Formula; Symmetry; Case; Functional; Typical nearest-neighbour Pd–Pd separation [Å]; Typical nearest-neighbor distance from Pd to Ti [Å]; Typical nearest-neighbor distance from Pd to Si [Å]; Typical nearest-neighbour Ti–Ti separation [Å]; Typical nearest-neighbor distance from Ti to Si [Å]; Typical nearest-neighbour Si–Si separation [Å]
TiSi2; Fddd; randomly placed Pd atoms on Ti sites, 11.9 per 100 lattice sites, or 36% of the Ti sites; DFT-PBEsol; 3.45; 3.07; 2.48; 3.18; 2.53; 2.48